{"formula": "hydroxylated cubic bixbyite In₂O₃(111) (3.4 bridging OH/nm²)", "case": "N atom (in C8H24N4Ta; bonded to 2 C and Ta, and to In of the surface) of the adsorbed product of the step O-H* + Ta(NMe2)5 → O-Ta(NMe2)4* + HNMe2, adsorbate coverage of 0.56 per nm²", "xc": "PBEsol ΔSCF on r2SCAN+rVV10 geometries", "remark": "not checked against measurements; the product may have lower forms", "core-level N 1s binding-energy shift relative to N bonded to 2 C and Ta in gaseous Ta(NMe2)5, a mean over 5 such atoms [eV]": -0.64}
{"formula": "polar o-ZrO₂ co-doped on the cation sublattice with Ge (3.12%) and Ti (3.12%)", "case": "0 GPa, one Zr₃₀GeTiO₆₄ quasirandom supercell, spatially uniform +P to −P switching, cross-plane oxygen motion through Pbcm", "xc": "r2SCAN+rVV10", "V_TS per cation [Å^3]": 32.73, "calculated band gap E_g (at the transition state) [eV]": 3.6}
{"formula": "a-HfO₂ with each replaced O exchanged for 2 Br, 0.8 per nm², starting from the bare surface", "case": "recoil ejection of Hf from the surface, Hf launched straight out along the surface normal, 5×Hf-O + 1×Hf-Br bonds, 1.65 Å under the highest atom, A = 1.19 nm², T = 0 K", "xc": "RPBE on r2SCAN geometries", "remark": "not checked against measurements; a learned potential made the glass", "rigid dissociation energy for loss of neutral Hf (no atoms relaxed) [eV]": 21.44}
{"formula": "one O atom on free-standing monolayer h-BN with a single B vacancy whose 3 rim atoms are replaced by O", "case": "where the atom lands", "xc": "r2SCAN+rVV10", "net magnetic moment [Bohr magnetons]": 0.00}